Calculated properties

Formula & Case & Theory & Remark & Electron energy E$_{max}$ at peak ionization cross section [eV] \\
\hline
gaseous AsPhCl2 & name: dichloro(phenyl)arsine & binary-encounter-Bethe (BEB) theory on G0W0 levels//ωB97X-D3(BJ) & not checked against measurements & 68 \\
gaseous B(vinyl)3 & name: trivinylborane & binary-encounter-Bethe (BEB) theory on G0W0 levels//ωB97X-D3(BJ) & not checked against measurements & 70 \\
gaseous AlCl2(NEt2) & name: dichloro(diethylamido)aluminium & binary-encounter-Bethe (BEB) theory on G0W0 levels//ωB97X-D3(BJ) & not checked against measurements & 71 \\
gaseous SiH(OMe)2 & name: hydridodimethoxosilicon & binary-encounter-Bethe (BEB) theory on G0W0 levels//ωB97X-D3(BJ) & not checked against measurements & 78 \\